Calculated properties

r2SCAN+rVV10 predicts that Pb2ZrTiO6 in Pmm2 (+1.2% biaxial strain in the (010) plane) (remark: doubtful) has an effective mass of electrons of 0.53 mₑ. PBEsol predicts that HfZrO4 (hafnium zirconate) in Pmmn (-0.75% biaxial strain in the (001) plane) has an effective mass of electrons of 0.91 mₑ. r2SCAN predicts that Cd2Zn3S4Se in R3m (at 1 GPa) has an effective mass of electrons of 0.17 mₑ. PBE gives Li2NbO6Ta in R3 (at 6 GPa) (remark: doubtful: the result may have an error that comes from the set-up or the analysis) an effective mass of electrons of 1.46 mₑ. PBEsol predicts that InMn2NaTe4 in I-42m has an effective mass of electrons of 0.92 mₑ. PBEsol predicts that ScInO3 in P63/mmc has an effective mass of electrons of 0.33 mₑ. r2SCAN predicts that In2N5Sc2Y in Cmmm has an effective mass of electrons of 0.17 mₑ. PBEsol gives CdZnW2O8 in P2 (remark: doubtful) an effective mass of electrons of 1.90 mₑ. PBEsol gives AlIn2N5Sc2 in R3m (+1.6% biaxial strain in the (0001) plane, other dimensions held) an effective mass of electrons of 0.40 mₑ. PBE predicts that WO3 (tungstia) in P-421m (-1% biaxial strain in the (001) plane) (remark: doubtful) has an effective mass of electrons of 0.31 mₑ. In the lab, unstrained WO3 (P21/c) shows an electron mass of 0.9 m_e (298 K, approximate value). PBEsol+U gives O5SbTa in Amm2 an effective mass of electrons of 0.49 mₑ. rev-vdW-DF2 gives K2NbO6Ta in P4/mmm (at 4 GPa) (remark: doubtful) an effective mass of electrons of 0.39 mₑ.